Calculated properties

aqueous reaction of H3PO4 with Si(OH)3–N(SiH3)2 (a molecular model of silicon nitride) to cleave the Si–N linkage, extra explicit waters: 3, etchant: 1 M, mechanism: associative by LC-ωPBE-D3(BJ)/SMD//B3LYP-D4 (remark: this method missed its lab check; the change with temperature is unreliable; ωB97M-V's Si-N barriers are far below those from measured etch rates) → log10 of the reaction rate per bond in 1/s from the Eyring equation at 80 °C with 1 M etchant -0.2, log10 of the reaction rate per bond in 1/s from the Eyring equation at 160 °C with 1 M etchant 0.0
SiH2(NHtBu)2 adsorbed on Si0.5Ge0.5(100)-(2×1), with one H on each dimer atom, 0.41 intact molecules per nm² by r2SCAN+rVV10 (remark: not checked against measurements; one random arrangement of the alloy) → adsorption energy, negative when adsorption is favourable -0.52 eV
SiO2 on Si(001) (model 3), Si dangling bond (backed by three Si, a centre of the Pb family) near the interface, 0.9 Å into the Si from interface 1 by DFT-HSE06 (remark: one site in one model; this method missed its lab check) → isotropic 29Si hyperfine splitting constant of the atom bearing the most spin density, in the 0 charge state -283.9 MHz
gas-phase adduct of ZrCl4 with H2O2 preceding protonolysis to Zr(OOH)Cl3 and HCl, multiplicity = 1 by r2SCAN-D4//ωB97X-D3(BJ) (remark: not checked against measurements) → H − H(separated reactants) at 298 K -59.7 kJ/mol
carbon (C) (No. 227), Al_C-V_C associate, minimum-energy configuration at every charge state by DFT-r2SCAN → relaxation volume of the defect with charge 0 4.7 Å^3, minimum dE_f/dε over defect orientations for biaxial tensile strain in the (001) plane, charge state 0 -283 meV/%, maximum dE_f/dε over defect orientations for biaxial tensile strain in the (001) plane, charge state 0 -216 meV/%, minimum ∂E_form/∂ε over orientations, uniaxial tension along [110] with lateral relaxation, charge state 0 -262 meV/%, maximum ∂E_form/∂ε over orientations, uniaxial tension along [110] with lateral relaxation, charge state 0 -7 meV/%
MoAl12 (No. 204) by RPBE//rev-vdW-DF2 (remark: not checked against measurements) → Gibbs formation energy at 200 °C, harmonic phonons -0.102 eV atom⁻¹, Gibbs formation energy at 300 °C, harmonic phonons -0.100 eV atom⁻¹, Gibbs formation energy at 400 °C, harmonic phonons -0.098 eV atom⁻¹
breakdown of CH2CO already adsorbed on ruthenium (10-11) into CH2* and CO* by harmonic transition-state theory on RPBE//rev-vdW-DF2 (remark: the saddle is mainly another motion than the bond's breaking) → log10(k1/s⁻¹), forward step, T = 200 °C 6.9, log10(k1/s⁻¹), forward step, T = 300 °C 8.1, log10(k1/s⁻¹), forward step, T = 400 °C 9.0, log10 of the reverse rate constant in s⁻¹ at 300 °C, per site at unit coverages 0.0, log10 of the reactive uptake coefficient per gas-surface collision at T = 300 °C 0.0
TiSi2 (Fddd), Mg on Si's site, with a the shortest axis and c the longest by DFT-PBEsol (remark: not checked against measurements) → ΔEf relative to the most stable Mg site (Ti-rich limit set by E_f = 0 for a native defect) 0.00 eV, ΔEf relative to the most stable Mg site (Si-rich limit set by E_f = 0 for a native defect) 3.09 eV, relative formation energy of Mg (most stable site = 0) at chemical potentials midway between the two limits 0.44 eV
t-HfO2 (P42/nmc), coherent with the (101) plane of the polar phase at +1% biaxial strain, in its own most stable orientation by DFT-r2SCAN (remark: not checked against measurements) → shortest cell edge in the pseudocubic setting 5.058 Å, intermediate pseudo-cubic cell parameter 5.080 Å, longest pseudocubic axis 5.210 Å
dissociative attachment process e + Si2F6 → F⁻ + SiF3SiF2 in the gas phase, parent molecule: hexafluorodisilane by r2SCAN-D4//ωB97X-D3(BJ) (remark: not checked against measurements) → thermodynamic threshold (T = 0 K) 3.39 eV
gaseous GeClI3⁻, doublet, anion of: chlorotriiodogermane by ωB97X-D3(BJ) → Ge-Cl internuclear distance 2.215 Å, center-to-ligand d_min(Ge–I) 2.659 Å, longest Ge–I distance from the central atom to a ligand 2.670 Å, smallest ∠(Cl–Ge–I) 101 degrees, largest ∠Cl–Ge–I 102 degrees, smallest ∠(I–Ge–I) 115 degrees
initially bare β-Si3N4(10-10), after replacing 2 N by 3 O at 6.0 places per nm², reaction 2 N(surface) + 3 H2O(g) → 3 O(surface) + 2 NH3(g), 1.32 nm² cell by HSE06//r2SCAN+rVV10 (remark: not checked against measurements; the slab may be too thin) → mean differential reaction energy over the range from zero to this coverage -5.18 eV, average ΔE of reaction over the coverage range from 4.5 per nm² to the present coverage -1.61 eV
mixed H/F-terminated Si(111), made from the one-H-per-top-Si-atom surface by replacing 5.2 H per nm² with F, 1.15 nm² slab cell by r2SCAN+rVV10 (remark: from a provisional projection) → mean ICOHP per F–Si bond, added F with 1 Si neighbours -8.03 eV, ICOBI bond index of the F–Si bonds, averaged over added F with Si coordination number 1 0.66
the reaction HCHO* → CH2* + O* on Si-terminated tetragonal WSi2(112) by optB88-vdW//rev-vdW-DF2 (remark: the same calculation in rev-vdW-DF2 missed its lab check; the surface itself rearranges) → forward barrier Ea,fwd, referenced to the adsorbed reactant 0.78 eV, transition-state energy relative to the gas-phase reactant -1.12 eV
transformation of surface-bound Ti(NH3)Cl3 into surface-bound Ti(HCl)(NH2)Cl2 on the nitrogen/titanium-terminated (100) face of TiN by harmonic transition-state theory on RPBE//rev-vdW-DF2 (remark: further bonds break past the saddle) → log10(k1/s⁻¹), forward step, T = 200 °C -1.8, log10(k1/s⁻¹), forward step, T = 300 °C 0.8, log10(k1/s⁻¹), forward step, T = 400 °C 2.7, log10 kr (s⁻¹) for the reverse reaction at 300 °C 11.1
gaseous SnF4(OH2) by PBE0-D3(BJ) → dipole moment 4.98 D, E(HOMO) -11.28 eV, calculated ΔE_HOMO-LUMO 8.66 eV, zero-point vibrational energy (ZPVE) 88.3 kJ/mol, S°_298 389 J/(mol K), harmonic frequency of the mode with the highest IR intensity 530 cm⁻¹
Ga-substituted m-phase ZrO2 (P21/c) with a Ga cation fraction of 6.25% and a compensating O-vacancy fraction of 1.56%, +1% biaxial strain relative to the polar phase's (001) plane, lowest-energy orientation for this phase, one Zr30Ga2O63 SQS cell by HSE06 on r2SCAN+rVV10 geometries (remark: not checked against measurements) → calculated bandgap energy (counting any defect levels) 5.25 eV
freestanding (101)-oriented rutile SnO2 (P42/mnm) film 6 cation layers thick, double-sided HCl adsorption, 1 per side per 27 Å² cell by r2SCAN+rVV10 (remark: not checked against measurements; sensitive to the arrangement of H; the k-mesh can miss a band edge) → E_vac − E_CBM(bulk) averaged over both faces 6.49 eV
InGaZnO4 (R3m) with Ge on 11.1% of the In sites (1.4×10²¹ cm⁻³), crystal with Ga and Zn in separate layers, periodic array of neutral dopants, at the undoped r2SCAN lattice, no spin-orbit coupling by TASK on r2SCAN geometries (remark: not checked against measurements) → Fermi velocity relative to that of the undoped band, corrected for supercell zone folding 0.99, spectral weight of the band crossing EF after unfolding 95 %, Ge character of the band at the Fermi surface 4.9 %, contribution of the replaced host atom to the band at the Fermi surface before doping 2.8 %
defect complex of an oxygen vacancy and an added chlorine atom near the a-SiO2/a-InGaZnO4 heterointerface (model 2), 1.7 Å into the a-SiO2 from interface 1 by DFT-HSE06 (remark: one site in one model; one charge is only metastable; a nearby site is lower; a lower state of another sort isn't counted; this method missed its lab check) → Fermi level above the amorphous InGaZnO4 VBM at which charge states +1 and 0 have equal formation energy 3.76 eV
reaction of H2SO4 with Si(OH)2F–OSiH3 (model compound for SiO2) that cleaves the Si–O linkage in aqueous solution, 3 extra explicit H2O, [preassociated etchant] = 1 M, associative mechanism by B3LYP-D4/C-PCM (remark: this method missed its lab check) → ΔG(lower → upper point) at T = 25 °C using the barrier-determining pair from ωB97M-V 64.0 kJ/mol
IGZO (InGaZnO4) (No. 10), Si_Ga center, Ga and Zn ordered in rows, charge +1, atom: Ga with 5 O at 1.87 to 2.09 Å, 3.3 Å from the defect by PBEsol ΔSCF on r2SCAN geometries (remark: such values missed their lab check, which had only other elements) → Ga 2p core-level shift relative to the perfect crystal 0.52 eV
Cl on Se's site in free-standing monolayer WSSe (Janus 2H) by r2SCAN+rVV10 (remark: not checked against measurements) → formation energy of the neutral defect relative to gas-phase Cl2 and solid Se 1.04 eV
three-step thermal ALD of Al3Sc on the Al/Sc-terminated (111) surface of Al3Sc with Sc(acac)3, Al(CH3)2Cl and H2 pulsed in that order, doses: 10 Pa for 2 s then 100 Pa for 10 s then 100 Pa for 10 s, with 5 s purges, acac: acetylacetonate by a mean-field microkinetic model on optB88-vdW//rev-vdW-DF2 (worse than guessing on published processes) (remark: this model missed its lab check; the model has no sink for the precursor's carbon, so any that stays limits growth; saturation is unsure, as dense layers rebuild the surface; no growth of Al3Sc, with solid Sc2O3 favoured; that may be false, as this functional puts deposition too far uphill) → net GPC (Al, 100 °C) 0.00 atoms/nm², net GPC (Sc, 100 °C) 0.00 atoms/nm²
the gas-phase dissociative ionization e⁻ + P(CF3) → P + CF3⁺ + 2 e⁻ by r2SCAN-D4//ωB97X-D3(BJ) (remark: not checked against measurements) → thermodynamic threshold (T = 0 K) 11.68 eV
Co (P63/mmc), cleavage through a sheet of Si on Co sites in the (0001) plane, 4.78 Si per nm² or 1 per 4 primitive cells of the plane, neutral cell, cut between atomic planes 1.98 Å apart by DFT-PBEsol → unrelaxed E_sep (opening δ = 2.2 Å) 4.431 J m-2, unrelaxed W_sep at large separation 4.732 J m-2
gaseous HfF3, name: hafnium trifluoride by ωB97M-V//ωB97X-D3(BJ) → proportion of Hf 6s character in the extra electron's orbital in the optimised anion structure 59 %, proportion of Hf 5d character in the extra electron's orbital in the optimised anion structure 35 %, fraction of the relaxed anion's excess-electron orbital outside the occupied free-atom shells 5 %, r.m.s. radius of the attached electron's orbital in the geometry-optimised anion 2.1 Å
polar orthorhombic (Pca21) ZrO2 with Ce on 6.25% of the cation sites, (111) film at -3% biaxial strain, one quasi-random Zr30Ce2O64 cell, uniform polarization reversal with the polar and spacer layers swapping roles by DFT-r2SCAN (remark: not checked against measurements) → ΔEsw (switching barrier) 7.8 meV per formula unit, energy of the switched state relative to the initial state, with the dopant sites unchanged 0.0 meV per formula unit, spontaneous polarisation along c, taken as half the switched charge 52.3 μC/cm2
a-InGaZnO (In:Ga:Zn = 10:1:1), In atom (bonded to 5 O; to 6 O without the defect; 2.31 Å from the defect) at an O vacancy (charge 0; the missing O was bonded to 3 In; nearest metals In at 1.9 Å, In at 2.0 Å, In at 2.3 Å, In at 3.5 Å and In at 3.8 Å) by DFT-r2SCAN (remark: such values missed their lab check, which had only other elements; a learned potential made the glass; it may ionize in a larger cell) → ¹¹⁵In NMR quadrupolar coupling parameter C_Q 167 MHz, EFG asymmetry parameter η 0.86
wurtzite BeO (P63mc), P on O's site by DFT-HSE06 → nearest-neighbour P–Be distance, charge state 0 1.94 Å, off-centre displacement of the P atom at charge 0 0.07 Å, nearest-neighbour P–Be distance, charge state -1 1.91 Å, off-centre displacement of the P atom at charge -1 0.01 Å
gaseous GaHCl⁺, singlet, cation of: chlorohydridogallium by ωB97X-D3(BJ) → Ga-H internuclear distance 1.513 Å, Ga-Cl internuclear distance 2.020 Å, Cl-Ga-H bond angle 180 degrees
wurtzite gallium nitride (No. 186), Mn_Ga center, isotropic average, defect density 1e20 cm-3, -1 charge state, 5 unpaired spins, electron-phonon scattering not included by HSE06 (partly with r2SCAN force constants) + T-matrix and Boltzmann transport (remark: the same calculation in r2SCAN missed its lab check on dopants that give free carriers; the defect's scattering is probably a little low; leaves out scattering by the defect's spin or reorientation) → relative lowering of the 300 K lattice thermal conductivity 25 %, Δ(1/κ) at 300 K 1.4 m K/kW